According to r2SCAN+rVV10, YSb(100) (Fm3̄m) on a MgO(100) (Fm3̄m) substrate has a shortest nearest-neighbour distance across the interface of 2.26 Å and an interface dipole (ID) of 1.06 eV.

According to r2SCAN+rVV10, IrO₂(100) (P4₂/mnm) on a SiO₂(101) (I4̄2d) substrate has a shortest nearest-neighbour distance across the interface of 1.63 Å.

According to r2SCAN+rVV10, Fm-3m Au(100) on Pm-3m TlBr(110), fit 3 has a shortest nearest-neighbour distance across the interface of 2.77 Å and an interface dipole (ID) of 0.647 eV.

According to r2SCAN+rVV10, Pt(111) (Fm3̄m) on a HfS₂(0001) (P3̄m1) substrate has a shortest nearest-neighbour distance across the interface of 2.34 Å and an interface dipole (ID) of 0.532 eV.

At the r2SCAN+rVV10 level, Ti₃AlN(110) (Pm3̄m) on a GaF₃(101̄4) (R3̄c) substrate shows a shortest nearest-neighbour distance across the interface of 1.95 Å and an interface dipole (ID) of -3.50 eV.

According to r2SCAN+rVV10, P4/mmm TiAlN2(001) [rock salt (100)] on Fm-3m NaF(100) has a shortest nearest-neighbour distance across the interface of 2.39 Å and an interface dipole (ID) of 0.910 eV.

At the r2SCAN+rVV10 level, Au(100) (Fm3̄m) on a CsPbBr₃(010) (Pnma) substrate shows a shortest nearest-neighbour distance across the interface of 2.87 Å and an interface dipole (ID) of 0.0919 eV.

At the r2SCAN+rVV10 level, C2/m NbAs2(001) on P63mc AlN(10-10) shows a shortest nearest-neighbour distance across the interface of 2.10 Å and an interface dipole (ID) of 0.435 eV.

At the r2SCAN+rVV10 level, Nb(110) (Im3̄m) on a SrTiO₃(100) (Pm3̄m) substrate shows a shortest nearest-neighbour distance across the interface of 2.15 Å and an interface dipole (ID) of 0.626 eV.

According to r2SCAN+rVV10, FeNi₃(100) (Pm3̄m) on an InI(010) (Cmcm) substrate has a shortest nearest-neighbour distance across the interface of 2.61 Å and an interface dipole (ID) of 1.54 eV.

According to r2SCAN+rVV10, Fm-3m Ir(100) on Pbam PbZrO3(001) has a shortest nearest-neighbour distance across the interface of 2.06 Å and an interface dipole (ID) of 1.70 eV.

At the r2SCAN+rVV10 level, NbSe₂(0001) (P6₃/mmc) on a SnO₂(101) (P4₂/mnm) substrate shows a shortest nearest-neighbour distance across the interface of 2.88 Å and an interface dipole (ID) of -0.603 eV.

At the r2SCAN+rVV10 level, NiAl(110) (Pm3̄m) on a SrTiO₃(110) (Pm3̄m) substrate shows a shortest nearest-neighbour distance across the interface of 1.81 Å and an interface dipole (ID) of 0.832 eV.

According to r2SCAN+rVV10, NdPt₂(110) (Fd3̄m) on a SrSnO₃(001) (Pnma) substrate, lattice match 2 has a shortest nearest-neighbour distance across the interface of 2.24 Å and an interface dipole (ID) of -0.489 eV.

At the r2SCAN+rVV10 level, P63/mmc Hf(0001) on Fm-3m CdF2(111) shows a shortest nearest-neighbour distance across the interface of 2.18 Å and an interface dipole (ID) of -0.111 eV.

At the r2SCAN+rVV10 level, CoAl₂O₄(111) (Fd3̄m) on a MoSe₂(0001) (P6₃/mmc) substrate shows a shortest nearest-neighbour distance across the interface of 2.71 Å and an interface dipole (ID) of 0.407 eV.

At the r2SCAN+rVV10 level, BiVO₄(111̄) (C2/c) on a GdNbO₄(110) (C2/c) substrate shows a shortest nearest-neighbour distance across the interface of 2.31 Å and an interface dipole (ID) of 1.06 eV.

At the r2SCAN+rVV10 level, Cmcm ZrSi2(001) on Pnma SnS(100) shows a shortest nearest-neighbour distance across the interface of 2.67 Å and an interface dipole (ID) of 0.199 eV.

According to r2SCAN+rVV10, I4/mcm Zr2Si(101) on C2/c SrAl4O7(110) has a shortest nearest-neighbour distance across the interface of 2.05 Å and an interface dipole (ID) of 0.948 eV.

According to r2SCAN+rVV10, TiSi₂(010) (Cmcm) on a KZnF₃(100) (Pm3̄m) substrate has a shortest nearest-neighbour distance across the interface of 2.03 Å and an interface dipole (ID) of -0.0499 eV.

At the r2SCAN+rVV10 level, Ag₂F(011̄1) (P3̄m1) on a C(110) (Fd3̄m) substrate shows a shortest nearest-neighbour distance across the interface of 2.27 Å.

At the r2SCAN+rVV10 level, NiAs(101̄0) (P6₃/mmc) on an InGaP₂(100) (P4̄m2) [zincblende (110)] substrate shows a shortest nearest-neighbour distance across the interface of 2.32 Å and an interface dipole (ID) of 0.351 eV.

According to r2SCAN+rVV10, Al(110) (Fm3̄m) on a Cs₂PtC₂(101̄0) (P3̄m1) substrate has a shortest nearest-neighbour distance across the interface of 3.90 Å and an interface dipole (ID) of 2.40 eV.

According to r2SCAN+rVV10, Pd₁₃Te₃(110) (Fd3̄m) on a KCl(100) (Fm3̄m) substrate, lattice match 2 has a shortest nearest-neighbour distance across the interface of 2.49 Å and an interface dipole (ID) of 1.70 eV.

At the r2SCAN+rVV10 level, TiO(001) (C2/m) on a Ba₂PCl(0001) (R3̄m) substrate shows a shortest nearest-neighbour distance across the interface of 2.51 Å and an interface dipole (ID) of -0.0861 eV.

According to r2SCAN+rVV10, Pt(111) (Fm3̄m) on an InTaO₄(110) (P2/c) substrate has a shortest nearest-neighbour distance across the interface of 2.05 Å and an interface dipole (ID) of 0.549 eV.

According to r2SCAN+rVV10, Fm-3m Co2FeAl(111) on P-3m1 MgBr2(0001) has a shortest nearest-neighbour distance across the interface of 2.58 Å and an interface dipole (ID) of 1.21 eV.

At the r2SCAN+rVV10 level, Fm-3m Au(111) on R-3 MgTiO3(0001) shows a shortest nearest-neighbour distance across the interface of 2.85 Å and an interface dipole (ID) of 0.951 eV.

According to r2SCAN+rVV10, La(0001) (P6₃/mmc) on a CaF₂(111) (Fm3̄m) substrate, lattice match 2 has a shortest nearest-neighbour distance across the interface of 2.52 Å and an interface dipole (ID) of 1.27 eV.

At the r2SCAN+rVV10 level, W(111) (Pm3̄n) on a Mg₃Sb₂(0001) (P3̄m1) substrate shows a shortest nearest-neighbour distance across the interface of 2.77 Å and an interface dipole (ID) of 1.66 eV.

At the r2SCAN+rVV10 level, FeCo(110) (Pm3̄m) on a SrHfO₃(001) (Pnma) substrate shows a shortest nearest-neighbour distance across the interface of 2.07 Å and an interface dipole (ID) of 2.18 eV.

At the r2SCAN+rVV10 level, V₃B₄(001) (Immm) on a SrTiO₃(100) (Pm3̄m) substrate shows a shortest nearest-neighbour distance across the interface of 1.87 Å and an interface dipole (ID) of -0.177 eV.